Simulation summary

baddeleyite (zirconium oxide), Mo dopant on a Zr site, charge +1, spin 1/2, about C1 symmetry, nucleus: Zr with 7 O at 2.05 to 2.27 Å, 3.43 Å from the atom with the most spin / DD-PBE0 on HSE06 geometries (remark: not checked against measurements) / ⁹¹Zr nuclear quadrupole coupling constant (NQCC) -26.7 MHz
HfZrO4 (space group Pc), Ga on Hf's site next to W on Hf's site, polar orthorhombic phase, Hf and Zr in alternate (001) planes, charge -2, spin 3/2, about C1 symmetry, nucleus: Zr with 7 O at 2.04 to 2.25 Å, 3.43 Å from the atom with the most spin / HSE06 hybrid DFT (remark: not checked against measurements; the sign means little, as η is near 1) / ⁹¹Zr nuclear quadrupole coupling constant (NQCC) -14.8 MHz / asymmetry of the EFG tensor 0.94
monoclinic HfO2 (space group P21/c), Sc on Hf's site next to Zr on Hf's site, charge +1, spin 1, about C1 symmetry, nucleus: Zr with 7 O at 2.04 to 2.28 Å, part of the defect, 4.53 Å from the atom with the most spin / r²SCAN on HSE06 geometries / ⁹¹Zr nuclear quadrupole coupling constant (NQCC) -18.1 MHz / spin density integrated over the atom's Voronoi cell -0.003 electrons